DFT results

Formula	Symmetry	Method	Frequency of the lowest Γ-point optical mode (negative values denote imaginary frequencies) [cm-1]
NiCu2Pt	P4/mmm	PET-OMat-S (machine-learned potential)	131.8